Simulation summary

r2SCANh gives Al4Cr2GaO18V5 (space group P-1, no. 2) a computed bandgap of 1.65 eV.
r2SCAN predicts that intermetallic Ni9RuCu2 (space group P-3m1, no. 164) has a computed bandgap of 0.00 eV.